C₄O₂SCl₄ [C2/c, #15] by r²SCAN+rVV10 → C–C nearest-neighbor distance 1.34 Å, shortest O–S distance 1.44 Å, shortest C–Cl distance 1.68 Å
Cs₃Ca₂At₂Br₅ [I4/mmm, #139] by r²SCAN+rVV10 → shortest Ca–Br distance 2.84 Å, shortest Ca–At distance 3.19 Å, shortest Cs–Br distance 3.82 Å
LiPm₂IrO₆ [P2₁/c, #14] by r2SCAN → shortest Ir–O distance 1.93 Å, shortest Li–O distance 2.03 Å, shortest Pm–O distance 2.33 Å
Cs₃K₂AuAs₂ [R3̄m, #166] by r²SCAN+rVV10 → shortest Au–As distance 2.51 Å, shortest K–As distance 3.38 Å, shortest Cs–Au distance 3.55 Å, shortest Cs–K distance 3.69 Å
K₂GeF₆ [P3̄m1, #164] by r2SCAN → shortest Ge–F distance 1.81 Å, shortest K–F distance 2.82 Å
Sr₆Mg₇ [R3̄m, #166] by r2SCAN → Mg–Mg nearest-neighbor distance 3.25 Å, shortest Sr–Mg distance 3.65 Å, Sr–Sr nearest-neighbor distance 3.70 Å
SrPdAu₁₁ [C2/m, #12] by r2SCAN → Au–Au nearest-neighbor distance 2.73 Å, shortest Pd–Au distance 2.76 Å, shortest Sr–Au distance 3.26 Å
Mg2MnTaO6 [P1] by r²SCAN+U → shortest Mn–O distance 1.90 Å, shortest Ta–O distance 1.91 Å, shortest Mg–O distance 2.00 Å
NiZr6N4 [Cmcm] by r2SCAN → shortest Zr–N distance 2.23 Å, shortest Ni–Zr distance 2.58 Å
Ag₂Se₂O₇ [P2₁/c, #14] by r2SCAN → shortest Se–O distance 1.63 Å, shortest Ag–O distance 2.37 Å
Cs2TlCeF6 [Fm-3m] by r²SCAN+U → shortest Ce–F distance 2.28 Å, shortest Tl–F distance 2.65 Å, shortest Cs–F distance 3.50 Å
Ba₂ScAg₃Sb₄ [P4̄m2, #115] by r²SCAN+rVV10 → shortest Ag–Sb distance 2.77 Å, shortest Sc–Sb distance 2.91 Å, shortest Ba–Sb distance 3.62 Å
CuRu₃O₁₂ [R3c, #161] by r²SCAN+U → shortest Ru–O distance 1.68 Å, shortest Cu–O distance 2.04 Å
Co₅NiPt₂ [Pbam, #55] by r2SCAN → Co–Co nearest-neighbor distance 2.54 Å, shortest Ni–Pt distance 2.54 Å
BaRuVO₆ [P312, #149] by r2SCAN → shortest V–O distance 1.88 Å, shortest Ru–O distance 1.94 Å, shortest Ba–O distance 2.68 Å
Nb₇Ir₆ [R3̄m, #166] by r2SCAN → Ir–Ir nearest-neighbor distance 2.59 Å, Nb–Nb nearest-neighbor distance 2.60 Å, shortest Nb–Ir distance 2.61 Å